DFT results

Compound & Functional & Remark & Calculated optical band gap E_g from the Tauc plot [eV] & n(633 nm) \\
\hline
(Ti0.59Si0.41)O2 glass & r2SCAN with HSE06's shift & a learned potential made the glass & 4.454 & 1.927 \\
amorphous Si38Al32Y30 oxide & r2SCAN with HSE06's shift & a learned potential made the glass & 6.210 & 1.708 \\